DFT results

formula  space group  case  method  G [GPa]  Young's modulus [GPa]
Hg2CdTe3  Imm2, #44  -  r²SCAN+rVV10  13  36
Zr2N2S  P63/mmc, #194  -  r²SCAN+rVV10  80  207
BaLa2Cu2O6  I4/mmm, #139  -  r²SCAN+U  65  167
Sb8Se3  R-3m, #166  -  r²SCAN+D4  23  56
orthorhombic CrVO4  -  -  r²SCAN  64  160
AgPt2Se2S2  P2/m, #10  -  r²SCAN+rVV10  30  81
Fe2MoAl  Fm-3m, #225  treated as non-magnetic  r²SCAN  54.4  152
Fe2Ti2O7  P-1  -  r²SCAN+U  89  232